We ran r2SCAN on Ba2AuO2Br (R-3m) (remark: doubtful) and found that its direction-averaged hole mass m<sub>h</sub> (harmonic mean) is 4.553 m_e.

We ran PBEsol on AgBi2S3F (P21/m) (remark: doubtful) and found that its direction-averaged hole mass m<sub>h</sub> (harmonic mean) is 0.497 m_e.